DFT results

wurtzite SiGe in P63mc / GGA-PBE / E_form: 0.04 eV atom⁻¹
TiGe in Fm-3m, #225 / PET-OMat-S (machine-learned potential) / E_form: -0.48 eV atom⁻¹
strontium stannate (SrSnO3) in Cmcm, #63 / r²SCAN / E_form: -2.42 eV atom⁻¹
WTeO3Se3 in Cmm2 / r²SCAN+rVV10 (remark: doubtful: it includes the strain energy of another functional's geometry) / E_form: -0.52 eV atom⁻¹
24R-SiC in R3m / PET-OMAD-S (machine-learned potential) / E_form: -0.27 eV atom⁻¹; vs observed: SiC (phase not stated): formation enthalpy -65.3 kJ/mol (298 K)
Ga4PAsSb2 in I-4, #82 / WC / E_form: -0.22 eV atom⁻¹
Ba2FeCoO6 in Fm-3m / GGA-PBEsol / E_form: -1.86 eV atom⁻¹
ordered In0.25Ga0.75P in P3m1, #156 / GGA-PBE / E_form: -0.34 eV atom⁻¹
ordered Sn0.5Si0.5O2 in P6_3mc, #186 / GGA-PBEsol / E_form: -1.98 eV atom⁻¹
Sr2TiMnO6 in P4/mmm, #123 / DFT-LDA (remark: not the ground state) / E_form: -3.12 eV atom⁻¹
HfTaSSe3 in P3m1 / r²SCAN+rVV10 / E_form: -1.29 eV atom⁻¹
BaSrZrTiO6 in P4_2/m, #84 / GGA-PBEsol / E_form: -3.30 eV atom⁻¹